Computed values

* TiNiCu₂, (001) slab, film thickness ca. 10 Å, Miller indices {001} in the underlying tetragonal lattice, Co substitution at the outermost Cu positions: SOGGA density of states within about 0.2 eV of the Fermi energy 0.686 states/eV per atom
* (110)-oriented La₃Cu surface in #123, 5.1 Å thick film: r2SCAN density of states within about 0.2 eV of the Fermi energy 1.247 states/eV per atom
* (100)-oriented HfGe₂BiO₈ surface in #119, 10.2 Å thick film: PBEsol density of states within about 0.2 eV of the Fermi energy 0.207 states/eV per atom
* BaAuSn, (11-20) film, about 12 Å thick, with Ge for the outermost Sn: HSE06 density of states within about 0.2 eV of the Fermi energy 0.479 states/eV per atom
* Y₃Co₂Zn in #123: r2SCAN density of states within about 0.2 eV of the Fermi energy 0.591 states/eV per atom, spin polarisation in the vicinity of the Fermi level 7.45 %, maximum spin magnetic moment on a single atom 1.308 μ_B
* VRuGa in I4mm: LDA density of states within about 0.2 eV of the Fermi energy 0.517 states/eV per atom, mean Fermi speed 3.238 10⁵ m/s
* (110)-oriented CoNi₂B surface in #63, 5.2 Å thick film: PBEsol density of states within about 0.2 eV of the Fermi energy 1.014 states/eV per atom, spin polarisation in the vicinity of the Fermi level -45.25 %, maximum spin magnetic moment on a single atom 1.554 μ_B
* RbO3 in P21/c, (010) surface, 8.5 Å film: PBEsol density of states within about 0.2 eV of the Fermi energy 0.697 states/eV per atom
* Sc₂CoGa in #225: HSE06 (remark: not the ground state) density of states within about 0.2 eV of the Fermi energy 0.355 states/eV per atom, spin polarisation in the vicinity of the Fermi level 4.45 %
* (110)-oriented NbWO₄ surface in #109, 7.3 Å thick film: r2SCAN+rVV10 density of states within about 0.2 eV of the Fermi energy 0.184 states/eV per atom
* YCoGa in #189: SOGGA density of states within about 0.2 eV of the Fermi energy 0.857 states/eV per atom
* (101)-oriented Ru₂NiAl₃ surface in #123, 8.4 Å thick film: r2SCAN density of states within about 0.2 eV of the Fermi energy 0.605 states/eV per atom